DFT results

Ti6IrPd (space group Pm-3) was studied in DFT-r2SCAN, where its abs(m_spin) on Ti (SOC) equals 0.37 μ_B and its total spin magnetic moment with spin-orbit coupling equals 0.82 μB per formula unit.